DFT results

HSE06 run on SrAsH (P21/m), (110) surface, 12.6 Å film finished: calculated E_g = 1.5 eV
TASK run on tungsten trioxide (WO3) (P-421m, no. 113), tungsten-site gold, 1 in 8 finished: maximum site-projected spin moment = 0.114 Bohr magnetons
vdW-DF3-opt1 run on CF2Sc2 (P-3m1, no. 164), ultrathin sheet, 2 layers finished: cleavage energy E_cl = 0.4 J/m2
PBEsol run on AuInO2 (R-3m, no. 166), neutral indium-on-gold antisite defect, 28-atom cell finished: average DOS within approximately ±0.4 eV of the Fermi level = 0.074 states/eV per atom
r2SCAN+rVV10 run on CoIrSiTi (F-43m, no. 216) (remark: not the ground state) finished: maximum site-projected spin moment = 1.650 Bohr magnetons
r2SCAN run on Au2La3Mg3Pd (P-62m, no. 189), (10-10) slab, 6.7 Å film finished: average nearest-neighbour interatomic distance = 2.900 Å, extent of the slab's atomic coordinates along the surface normal = 5.253 Å, shortest interatomic distance = 2.658 Å
LDA run on Br2I2Nb (Immm, no. 71), bromine-site selenium, 1 in 12 finished: net spin magnetisation per cell = 1 Bohr magnetons, maximum site-projected spin moment = 0.410 Bohr magnetons
r2SCAN run on AgSe3SrY (Cmcm, no. 63) finished: unit-cell parameter a = 4.182 Å, lattice parameter b = 13.82 Å, c-axis lattice parameter = 10.71 Å
SCAN run on AlPdPt (Pnma, no. 62) finished: average DOS within approximately ±0.4 eV of the Fermi level = 0.329 states/eV per atom
r2SCAN run on GaAl4N5 (I4/m) finished: average volume per atom = 8 Å³/atom
BEEF-vdW run on Fe2NiPd3 (C2/m, no. 12), (100) slab, 7.9 Å film finished: work function Φ = 4.5 eV
PBEsol run on AgAu2Pd9 (P4/mmm, no. 123), gold-site nickel, 1 in 4 finished: average DOS within approximately ±0.4 eV of the Fermi level = 1.287 states/eV per atom, spin polarization near E_F = -12.40 %, maximum site-projected spin moment = 0.883 Bohr magnetons
r2SCAN+SOC run on Al2Hf5N3 (R-3m, no. 166), neutral aluminum vacancy, 40-atom cell finished: average DOS within approximately ±0.4 eV of the Fermi level = 0.392 states/eV per atom
mBEEF run on ordered Sr0.8Ca0.2S (I4/mmm, no. 139), (100) slab, 4.2 Å film finished: E_vac − E_CBM = 1.9 eV
optB88-vdW run on Ir3Ru3V2 (P-6m2, no. 187), neutral vanadium-on-ruthenium antisite defect, 24-atom cell finished: average DOS within approximately ±0.4 eV of the Fermi level = 0.883 states/eV per atom
PBEsol run on Pd14SbSn (P4/mmm, no. 123), neutral tin-on-palladium antisite defect (site 4 of 5), 32-atom cell finished: average DOS within approximately ±0.4 eV of the Fermi level = 0.830 states/eV per atom
HSE06 run on Al3Cu2Sr (Cmcm, no. 63), neutral copper-on-aluminum antisite defect (8-fold site), 24-atom cell finished: average DOS within approximately ±0.4 eV of the Fermi level = 0.270 states/eV per atom
r2SCAN+rVV10+SOC run on GeSi2Sn3 (Cm, no. 8), tin-site lead (site 2 of 6), 1 in 18 (remark: doubtful: it includes the strain energy of another functional's geometry) finished: energy of substitution = 0.6 eV
r2SCAN+rVV10 run on Mg2NiO3 (P-3m1, no. 164) finished: maximum site-projected spin moment = 1.666 Bohr magnetons
PBEsol run on Co4B6O13 (I-43m), F substituting for O (4-fold site), 1 in 26 (remark: not the ground state) finished: net spin magnetisation per cell = 23 Bohr magnetons, maximum site-projected spin moment = 2.402 Bohr magnetons
PET-OMat-S (machine-learned potential) run on CoGa2 (Cmcm, no. 63), (001) slab, 22.4 Å film finished: γ_surf = 1.2 J/m2
LDA run on ordered Ga0.5Al0.5As (Imm2, no. 44), (100) slab, 7.4 Å film finished: work function Φ = 5.4 eV
HSEsol+SOC run on Ga2NTa4 (Pbam, no. 55), (100) slab, 10.8 Å film finished: average DOS within approximately ±0.2 eV of the Fermi level = 0.416 states/eV per atom
OFR2 run on Pd2NiAu3Sn6 (C2/m), (110) surface, 8.1 Å film (remark: doubtful: it includes the strain energy of another functional's geometry) finished: γ_surf = 1.0 J/m2